First-principles data

diamond cubic Si in Fd-3m, Bi on Si's site, in its lowest form at each charge
functional: DFT-r2SCAN
remark: one charge would lose its carrier to a band
transition level above valence band (+1/0): 0.78 eV
pressure coefficient of the transition level's height above the valence band (+1/0): -13 meV/GPa
pressure coefficient of the transition level's depth below the conduction band (+1/0): -5 meV/GPa
experimental value: Si (diamond, Fd-3m): defect level below the conduction band = 0.069 eV (for Bi, 300 K, donor)

hexagonal Pd2Si in P-62m, freestanding 0.79-nm-diameter nanowire oriented along the [0001] direction, 12 atoms per repeat, as Pd8Si4
functional: DFT-r2SCAN
remark: this method missed its lab check on elements' work functions
work function: 4.57 eV

4H-SiC, Ir_Si center, on the hexagonal site of Si, net spin 2 μB at charge -1 and 3 μB at charge -2
functional: HISS
remark: this method missed its lab check
transition level above valence band (-1/-2): 3.09 eV
transition level below conduction band (-1/-2): 0.59 eV

dissociation of adsorbed Cp into cyclo[CCHCHCHCH]* and H* on the Al/Rh-terminated RhAl(110) surface
functional: RPBE//rev-vdW-DF2
activation barrier from the adsorbed reactant: 0.96 eV